Calculated properties

We ran DFT (r2SCAN) on Ga5V4O16(PO4)·H2O (space group P1, no. 1) (window: 3000 4000) and found that its ν of the strongest IR band within 3000–4000 cm⁻¹ is 3583 cm⁻¹, its IIR of the most intense line in the range 3000–4000 cm⁻¹ is 689 km/mol per formula unit, its summed intensity of all IR-active modes within 3000–4000 cm⁻¹ per unit volume is 2.34 km/mol per Å³, its intensity of the strongest IR band in the 3000–4000 cm⁻¹ region relative to the total IR intensity at all frequencies is 2 % and its highest zone-centre vibrational wavenumber excluding the longitudinal-optical (LO) shift is 3659 cm⁻¹.